Ni2Rh4Zn in #12
functional: DFT-r2SCAN
Ni magnetic moment: 0.87 μ_B

C6H10Ag2I2N2S2 in #2
functional: r2SCAN+rVV10
K0: 15 GPa

Am(OH)2Cl in #11
functional: DFT-HSE06
calculated direct band gap: 3.40 eV

Sc3Nb2WC6 in C2/m
functional: DFT-r2SCAN
imaginary part of the dielectric constant due to interband transitions at 3 eV: 10
imaginary part of the dielectric constant due to interband transitions at 5 eV: 11